DFT results

## zincblende gallium arsenide, Ta interstitial, each chemical potential set to the energy per atom of the pure element
r2SCAN with HSE06 band edges results
remark: a lower state may be missing; not checked against measurements
defect formation energy at mid-gap: 3.89 eV
energetically most favorable charge state, Fermi level halfway between VBM and CBM: 2 e

## 3C-silicon carbide, C-site Sn, each chemical potential set to the energy per atom of the pure element
DFT-HSE06 results
remark: not checked against measurements
defect formation energy at mid-gap: 8.15 eV
energetically most favorable charge state, Fermi level halfway between VBM and CBM: 0.00 e
E_form at the VBM (q = +3): 6.57 eV
E_form at the VBM (q = +2): 6.74 eV
E_form at the VBM (q = +1): 7.22 eV
E_form at the VBM (q = 0): 8.15 eV

## wurtzite cadmium selenide (P63mc, #186), Cd-site Li, each chemical potential set to the energy per atom of the pure element
rev-vdW-DF2 with HSE06 band edges results
remark: not checked against measurements
defect formation energy at mid-gap: -0.37 eV
energetically most favorable charge state, Fermi level halfway between VBM and CBM: -1 e

## alpha-silicon nitride (P31c, #159), Si-site Ge, Wyckoff 6c, CN = 4 (N), d_avg = 1.74 Å, μ_i = μ_i(elemental phase)
rev-vdW-DF2 with HSE06 band edges results
remark: not checked against measurements
defect formation energy at mid-gap: 2.72 eV
energetically most favorable charge state, Fermi level halfway between VBM and CBM: 0.00 e

## zincblende aluminum arsenide (F-43m, #216), Al-site Ru, each chemical potential set to the energy per atom of the pure element
rev-vdW-DF2 with HSE06 band edges results
remark: not checked against measurements
defect formation energy at mid-gap: 3.00 eV
energetically most favorable charge state, Fermi level halfway between VBM and CBM: 1 e

## diamond-cubic germanium (Fd-3m, #227), Cd at a substitutional site, each chemical potential set to the energy per atom of the pure element
r2SCAN with HSE06 band edges results
remark: an unsure finite-size correction; not checked against measurements
defect formation energy at mid-gap: 1.55 eV
energetically most favorable charge state, Fermi level halfway between VBM and CBM: -1 e

## zincblende zinc selenide (F-43m, #216), Se-site H, each chemical potential set to the energy per atom of the pure element
DFT-HSE06 results
remark: not checked against measurements
defect formation energy at mid-gap: 2.91 eV
energetically most favorable charge state, Fermi level halfway between VBM and CBM: 1 e
E_form at the VBM (q = +1): 1.70 eV
E_form at the VBM (q = -1): 5.78 eV

## CdI2-type hafnium disulfide, Hf-site B, each chemical potential set to the energy per atom of the pure element
r2SCAN+rVV10 with HSE06 band edges results
remark: not checked against measurements
defect formation energy at mid-gap: 5.87 eV
energetically most favorable charge state, Fermi level halfway between VBM and CBM: -1 e

## 2H-tungsten diselenide, Se-site F, each chemical potential set to the energy per atom of the pure element
DFT-HSE06 results
remark: not checked against measurements
defect formation energy at mid-gap: -0.15 eV
energetically most favorable charge state, Fermi level halfway between VBM and CBM: 0.00 e
E_form at the VBM (q = +1): -0.87 eV
E_form at the VBM (q = 0): -0.15 eV
E_form at the VBM (q = -1): 1.26 eV

## WO3 (tungsten(VI) oxide) (P21/c, #14), O-site F, Wyckoff site 4e with 2 W neighbors at an average distance of 1.91 Å, chemical potentials set to those of the pure elements
rev-vdW-DF2 with HSE06 band edges results
remark: not checked against measurements
defect formation energy at mid-gap: -2.07 eV
energetically most favorable charge state, Fermi level halfway between VBM and CBM: 1 e

## Pb2ZrTiO6 (PZT 50/50) (R3m, #160), Zr-site Mo, each chemical potential set to the energy per atom of the pure element
rev-vdW-DF2 with HSE06 band edges results
remark: not checked against measurements
defect formation energy at mid-gap: 3.88 eV
energetically most favorable charge state, Fermi level halfway between VBM and CBM: 2 e

## HfZrO4 (P21), interstitial H, an ordered alloy, with the pure elements as reservoirs
r2SCAN with HSE06 band edges results
remark: a lower state may be missing; not checked against measurements
defect formation energy at mid-gap: 0.25 eV
energetically most favorable charge state, Fermi level halfway between VBM and CBM: 1 e

## ZB indium arsenide, As-site Cl, each chemical potential set to the energy per atom of the pure element
rev-vdW-DF2 with HSE06 band edges results
remark: not checked against measurements
defect formation energy at mid-gap: -0.91 eV
energetically most favorable charge state, Fermi level halfway between VBM and CBM: 2 e

## cristobalite-like germanium diselenide (I-42d, #122), Cl interstitial, each chemical potential set to the energy per atom of the pure element
DFT-HSE06 results
remark: a lower state may be missing; not checked against measurements
defect formation energy at mid-gap: 1.26 eV
energetically most favorable charge state, Fermi level halfway between VBM and CBM: 1 e
E_form at the VBM (q = +1): 0.03 eV
E_form at the VBM (q = -1): 2.96 eV

## tetragonal BTO (P4mm, #99), Ti-site Zr, each chemical potential set to the energy per atom of the pure element
DFT-HSE06 results
remark: the perfect host is probably unstable at 0 K; a hybrid suits this metal reservoir poorly; not checked against measurements
defect formation energy at mid-gap: -0.85 eV
energetically most favorable charge state, Fermi level halfway between VBM and CBM: 0.00 e
E_form at the VBM (q = 0): -0.85 eV

## B-Nb2O5 (C2/c), interstitial Ta, with the pure elements as reservoirs
rev-vdW-DF2 with HSE06 band edges results
remark: a lower state may be missing; an unsure finite-size correction; the guest may have taken a host atom's site; not checked against measurements
defect formation energy at mid-gap: -7.44 eV
energetically most favorable charge state, Fermi level halfway between VBM and CBM: 5 e